We ran rev-vdW-DF2 on COOH on the Ru(0001) surface at a trimethylenemethane precoverage of 2.9 nm⁻² (1.02 nm² cell, tmm: trimethylenemethane) and found that its d_min(O–Ru), adsorbate O to surface Ru is 2.16 angstrom, its d_min(C–Ru), adsorbate C to surface Ru is 2.03 angstrom, its r_max(O–C), adsorbate-internal bonds is 1.36 angstrom and its internal O-H bond length of the adsorbate is 0.98 angstrom.